Computed values

| Crystal | Space group | System | Method | Result |
|---|---|---|---|---|
| BaPd | Cmcm | - | r2SCAN meta-GGA | volume 30.6 Å3/atom |
| trigonal KMgSnSbO6 | P-3 | - | r2SCAN+rVV10 | mass per unit volume 4.99 g/cm³; cohesive energy Ec 4.61 eV/atom |
| cubic Y3As5O12 | I-43m | - | HSE06 hybrid DFT | enthalpy of formation -2.20 eV/atom |
| HfW4Te8 | F-43m | neutral Te vacancy, Te-rich | r2SCAN+rVV10 | formation energy 2.82 eV |